SiH3 adsorbed on Si-terminated MnP-type RhSi(011) (axes b < a < c) precovered with 15.2 Si per nm², 1.58 nm² cell; rev-vdW-DF2; shortest Si_ads–Si_surf distance 2.35 Å; longest intra-adsorbate Si-H bond length 1.50 Å